First-principles data

Co1 Ge1 Pd1 (space group P4/nmm); GGA-PBEsol; E_f -0.35 eV atom⁻¹
Ni4 Pd3 (space group R-3m), FM spin arrangement; RPBE (remark: doubtful: it includes the strain energy of another functional's geometry); E_f 0.07 eV atom⁻¹
SnZr3S2Se6 (space group Pm); PET-MAD-S 1.6+D3(BJ) (machine-learned potential); E_f -1.34 eV atom⁻¹
In4 S1 Se1 Te2 (space group P3m1); PBEsol+D3(BJ); E_f -0.33 eV atom⁻¹
C2 Si1 Zr1 (space group P6_3mc); GGA-PBEsol (remark: doubtful: it includes the strain energy of another functional's geometry); E_f 0.03 eV atom⁻¹
Cd2 S3 Se1 Zn2 (space group Pmm2); LDA; E_f -0.72 eV atom⁻¹
cubic perovskite YAlO3; r²SCAN; E_f -3.59 eV atom⁻¹ [experiment: YAlO3 (perovskite, Pnma): formation enthalpy -1813.4 kJ/mol (298 K)]
Hg6 Pb1 Se7 (space group R3m); PBE+D3; E_f -0.29 eV atom⁻¹
As2 Ga3 In1 Sb2 (space group Cmm2); GGA-PBEsol (remark: doubtful: it includes the strain energy of another functional's geometry); E_f -0.14 eV atom⁻¹
Cs2LiInCl6 (space group P4/mmm); revPBE+D3(BJ); E_f -1.79 eV atom⁻¹
YScAlN3 (space group Imm2); r²SCAN (remark: doubtful: it includes the strain energy of another functional's geometry); E_f -1.68 eV atom⁻¹
LiBiV4O12 (space group P-1); LDA (remark: doubtful: it includes the strain energy of another functional's geometry); E_f -2.46 eV atom⁻¹
Mn3AgN (space group P-4m2); GGA-PBEsol; E_f -0.17 eV atom⁻¹
Ga1 Mg3 O6 Sc1 (space group R3m); GGA-PBE; E_f -2.70 eV atom⁻¹
Ge6 Pb5 Sn1 (space group P-4m2); r²SCAN; E_f 0.22 eV atom⁻¹
N1 W2 (space group I4_1/amd); GGA-PBE (remark: doubtful: it includes the strain energy of another functional's geometry); E_f -0.07 eV atom⁻¹ [experiment: N1 W2 (Fm-3m): formation enthalpy -71 kJ/mol (298 K)]